r2SCAN+D4 run on Hg₃Bi₂Sb₂ (R3̄m) finished: density = 9.95 g/cm3, energy relative to competing phases = 48 meV atom⁻¹, density of states at the Fermi level = 0.33 per eV per atom
DFT (r2SCAN) run on La₄CuAl₃O₁₂ (P1̄), neutral O-site vacancy, O-rich limit finished: E_form = 2.29 eV
DFT (r2SCAN) run on EuOs₂P₂ (I4/mmm), He at an interstitial site (remark: in a cell of 15 atoms) finished: He–host binding energy for a single guest atom = -1.32 eV, relaxation volume Ω_rel of an interstitial helium atom = 28.9 Å^3
DFT (r2SCAN) run on AuBe5-type ZrCu₅, (211) surface plane finished: specific surface energy = 1.86 J/m^2
DFT (r2SCAN) run on CsPd₂As₂ (I4/mmm), (001) surface plane finished: specific surface energy = 0.31 J/m^2
DFT (r2SCAN) run on A-lanthanum oxide finished: average surface energy of the equilibrium crystal shape = 0.79 J/m^2, area fraction of the dominant facet family in the Wulff shape = 69 %, particle flatness (Wulff model) = 1.06, elongation of the equilibrium morphology = 1, sphericity of the Wulff shape = 0.87, formation energy of a 5 nm nanoparticle = -3.571 eV/atom
hybrid DFT (HSE06) run on boron monoselenide (P6₃/mmc) finished: enthalpy of formation = -0.21 eV/atom
DFT (r2SCAN) run on Ni2PdGa3 (Cmmm), (001) surface, no spin finished: specific surface energy = 1.41 J/m^2
DFT (r2SCAN) run on Sc₉Sb₃N₈ (P3m1) finished: elongation of the equilibrium morphology = 1, area fraction of the dominant facet family in the Wulff shape = 95 %
DFT (r2SCAN) run on Sr₁₃La₂Cu₂Pd₂Ti₆O₃₅ (Cm) finished: enthalpy of formation = -2.88 eV/atom
DFT (r2SCAN) run on Y₂Si₂Sb (R3̄m) finished: mean atomic volume = 23.1 Å^3/atom
DFT (r2SCAN) run on Ba₇Ru₈O₃₂ (P4̄) finished: density = 4.74 g/cm3, energy relative to competing phases = 28 meV atom⁻¹, E_coh per atom = 4.99 eV/atom, density of states at the Fermi level = 0.19 per eV per atom
DFT (r2SCAN) run on Ta₄C₅ (I4/m) finished: density = 12.02 g/cm3, energy relative to competing phases = 386 meV atom⁻¹, E_coh per atom = 7.99 eV/atom, density of states at the Fermi level = 0.26 per eV per atom
DFT (r2SCAN) run on MoFe6Sn4 (I4/mmm) finished: magnetic moment per atom = 0.00 μB per atom
r2SCAN+U run on Co₃₅BO₃₆ (Pm) (remark: the magnetic order is undecided) finished: magnetic moment per atom = 0.00 μB per atom
r2SCAN+rVV10 run on GeSiS3 (P21/c) finished: theoretical bandgap energy = 2.33 eV
DFT (r2SCAN) run on MnTaN₂ (Cmcm) finished: mean atomic volume = 10.3 Å^3/atom
r2SCAN+rVV10 run on Li₂Si₇As₆ (C2/m) finished: density = 3.38 g/cm3, energy relative to competing phases = 22 meV atom⁻¹, E_coh per atom = 3.90 eV/atom
DFT (r2SCAN) run on Sc₄ZrNb₃Al₆ (P6mm) finished: bulk modulus K = 110 GPa
DFT (r2SCAN) run on PrAu₂Al₂ (P4/nmm) finished: mean atomic volume = 20.4 Å^3/atom
DFT (r2SCAN) run on CuZn₂Ta₂N₅ (Cmc2₁) finished: magnetic moment per atom = 0.00 μB per atom
DFT (PBEsol) run on BaMgPd (P4/nmm) finished: enthalpy of formation = -0.47 eV/atom
r2SCAN+rVV10 run on carbon dioxide (P4₂/mnm) finished: shear modulus = 6 GPa, Young's modulus = 14 GPa [experimental value: CO2 (solid, Pa-3): Young's modulus 13.12 GPa (80 K)]
a search for hops corrected in HSE06 (with a learned potential, which alone relaxed some or all structures) run on Li₅TaO₅ (C2/m) (remark: here with no correction for the supercell's size) finished: V_O hopping barrier E_mig for the easiest percolating pathway at the HSE06 level = 1.02 eV
r2SCAN+U run on Cs2NiW3O12 (R32) finished: density = 6.84 g/cm3, energy relative to competing phases = 64 meV atom⁻¹
r2SCAN+rVV10 run on KTi₇C₂₆S₁₄ (P3) finished: density = 2.46 g/cm3, energy relative to competing phases = 26 meV atom⁻¹, E_coh per atom = 6.50 eV/atom, density of states at the Fermi level = 0.16 per eV per atom
r2SCANh run on GeSiO4 (C2221) finished: theoretical smallest direct gap = 6.24 eV, density = 3.17 g/cm3, energy relative to competing phases = 49 meV atom⁻¹
r2SCAN+rVV10 run on RbHgI₃ (Pnma) finished: magnetic moment per atom = 0.00 μB per atom
r2SCAN+U run on calcium molybdate (Ia3̄d) finished: shear modulus = 22 GPa, Young's modulus = 58 GPa [experimental value: CaMoO4 (I41/a): Young's modulus 103 GPa; CaMoO4 (tetragonal, I41/a): shear modulus 40 GPa (single crystal, 298 K, Hill average of single-crystal constants, adiabatic, ultrasonic pulse)]
DFT (r2SCAN) run on CaNi4Ga6 (P-6m2), (20-21) surface, no spin finished: specific surface energy = 1.24 J/m^2
DFT (r2SCAN) run on titanium monosilicide (P2₁3), (210) surface plane finished: electron work function = 3.73 eV
r2SCAN+rVV10 run on Cr2Ge3O12 (P21/c) finished: mean atomic volume = 9.7 Å^3/atom